First-principles data

## NaAlCr4Te8 (F-43m)
r2SCAN results
shear modulus: 17 GPa
Young's modulus: 46 GPa

## Hf2Ni3Pd3 (P6_3/mmc)
r2SCAN results
shear modulus: 94 GPa
Young's modulus: 243 GPa

## MgNi3Cu2 (R3m)
r2SCAN results
shear modulus: 67 GPa
Young's modulus: 175 GPa

## Sc8Hf6N9 (R-3m)
r2SCAN results
shear modulus: 100 GPa
Young's modulus: 250 GPa

## Ga2GeO5 (Pnma)
r2SCAN results
shear modulus: 64 GPa
Young's modulus: 167 GPa

## PdPtS2 (P4_2/m)
r²SCAN+rVV10 results
shear modulus: 44 GPa
Young's modulus: 121 GPa

## TiSb2 (I4/mcm)
r²SCAN+rVV10 results
shear modulus: 58 GPa
Young's modulus: 145 GPa

## LaPd5Al2 (I4/mmm)
r2SCAN results
shear modulus: 47 GPa
Young's modulus: 126 GPa

## TiMnAl (P3m1)
r2SCAN results
shear modulus: 57 GPa
Young's modulus: 143 GPa

## BAsO3 (R3)
r²SCAN+rVV10 results
shear modulus: 20 GPa
Young's modulus: 51 GPa

## KTaSe2 (P6_3/mmc)
r²SCAN+rVV10 results
shear modulus: 46 GPa
Young's modulus: 113 GPa

## Mg2RuH6 (Fm-3m)
r²SCAN+rVV10 results
shear modulus: 58 GPa
Young's modulus: 142 GPa

## BeB2C2 (Pmmn)
r2SCAN results
shear modulus: 164 GPa
Young's modulus: 386 GPa

## LiCuAl2S4 (Pc)
r2SCAN results
shear modulus: 30 GPa
Young's modulus: 79 GPa

## Co6GeSi (R-3m)
r2SCAN results
shear modulus: 92 GPa
Young's modulus: 241 GPa

## Mo3Au2N2 (P-3m1)
r2SCAN results
shear modulus: 65 GPa
Young's modulus: 180 GPa

## HfTi2VO6 (R3)
r2SCAN results
shear modulus: 56 GPa
Young's modulus: 154 GPa

## Ga5Al3TiO14 (P1)
PBEsol results
shear modulus: 107 GPa
Young's modulus: 275 GPa

## Zr5ZnPb3 (P6_3/mcm)
r2SCAN results
shear modulus: 69 GPa
Young's modulus: 170 GPa

## KSr2Cr4P4 (I4mm)
r²SCAN+rVV10 results
shear modulus: 17 GPa
Young's modulus: 41 GPa

## Y4V3SiO16 (C222)
r²SCAN+U results
shear modulus: 51 GPa
Young's modulus: 137 GPa

## Nb2Ni5Cu (P4/mmm)
r2SCAN results
shear modulus: 87 GPa
Young's modulus: 231 GPa

## SiC (Pbam)
r2SCAN results
shear modulus: 191 GPa
Young's modulus: 445 GPa
lab value: SiC (4-layer polytype, P63mc): Young's modulus = 434 GPa (ceramic, mixed 4H/6H, powder with 0.98 wt% O, 3.12 g/cm3); SiC (phase not stated): shear modulus = 165 GPa

## ZrSi3S8 (P2_1/c)
r²SCAN+rVV10 results
shear modulus: 15 GPa
Young's modulus: 37 GPa

## RbTi10O3N8 (R-3m)
r²SCAN+rVV10 results
shear modulus: 147 GPa
Young's modulus: 368 GPa

## LiAl3SiB2O10 (Pc)
r2SCAN results
shear modulus: 165 GPa
Young's modulus: 400 GPa

## Li2SiB3 (R-3m)
r2SCAN results
shear modulus: 43 GPa
Young's modulus: 106 GPa

## ordered In0.125Al0.875Sb (C2)
r²SCAN+rVV10 results
shear modulus: 31 GPa
Young's modulus: 78 GPa

## K2MgSiTe2S2 (P-421m)
r2SCAN results
shear modulus: 10 GPa
Young's modulus: 25 GPa

## Hf2N2Te (Immm)
r2SCAN results
shear modulus: 59 GPa
Young's modulus: 152 GPa

## SrAl2Te4 (Fddd)
r²SCAN+rVV10 results
shear modulus: 18 GPa
Young's modulus: 45 GPa

## Th2RhCu2 (Cmcm)
PBEsol results
shear modulus: 27 GPa
Young's modulus: 75 GPa